Simulation summary

Cd₂HgSSe₂(100) slab in I4̄m2, 4.3 Å thick film
functional: PBEsol+D3
electron affinity: 3.8 eV